CuIn in P63/mmc, No. 194, external pressure of 20 GPa by SOGGA -> DOS near EF (about ±0.2 eV) 0.392 states/eV per atom, average Fermi velocity 10.97 10⁵ m/s
AuNd2Si2Zn in P-6m2, No. 187 by GGA-PBEsol -> DOS near EF (about ±0.2 eV) 2.815 states/eV per atom, spin polarization P close to the Fermi level 92.85 %, largest on-site spin moment 3.331 Bohr magnetons
Sc3GaO in P63/mmc by GGA-PBEsol (remark: doubtful: the average over energy may be far from the value at the Fermi level itself, and can even change the other way) -> DOS near EF (about ±0.2 eV) 1.039 states/eV per atom
ordered TaSi0.5Ge0.5 in Cmmm, No. 65 by HSE12 -> DOS near EF (about ±0.2 eV) 0.296 states/eV per atom, average Fermi velocity 10.04 10⁵ m/s